* Heusler TiCo2Al (Fm-3m), Mo-on-Ti substitution, substitution level 1/8: PBEsol+DMFT largest lasting moment of a d shell in the paramagnet 0.469 μB, largest instantaneous moment of a d shell 1.732 μB
* orthorhombic Ni3Cu5 (Cmmm): PBEsol+DMFT largest lasting moment of a d shell in the paramagnet 0.248 μB, largest instantaneous moment of a d shell 0.990 μB, mass enhancement of the quasiparticles 1.700
* MnFe (R-3m): PBEsol+DMFT largest lasting moment of a d shell in the paramagnet 0.655 μB, largest instantaneous moment of a d shell 2.131 μB, mass enhancement of the quasiparticles 1.841
* rhombohedral K2MnGeF6 (R-3): PBEsol+DMFT largest lasting moment of a d shell in the paramagnet 4.900 μB, largest instantaneous moment of a d shell 4.910 μB
* (010) orthorhombic TiV2C2 surface (Immm), 4.0 Å thick film: PBEsol+DMFT largest lasting moment of a d shell in the paramagnet 0.285 μB, largest instantaneous moment of a d shell 1.811 μB, mass enhancement of the quasiparticles 1.276
* (10-10) ReB2-type ruthenium diboride surface (P6_3/mmc), 7.5 Å thick film: PBEsol+DMFT largest lasting moment of a d shell in the paramagnet 0.189 μB, largest instantaneous moment of a d shell 1.528 μB, mass enhancement of the quasiparticles 1.172
* monoclinic VNbO4 (C2/c): PBEsol+DMFT largest lasting moment of a d shell in the paramagnet 1.937 μB, largest instantaneous moment of a d shell 2.148 μB
* monoclinic FeSO4F (C2/c), N-on-O substitution (site 1 of 2), substitution level 1/16: PBEsol+DMFT (remark: not the ground state) largest lasting moment of a d shell in the paramagnet 4.755 μB, largest instantaneous moment of a d shell 4.778 μB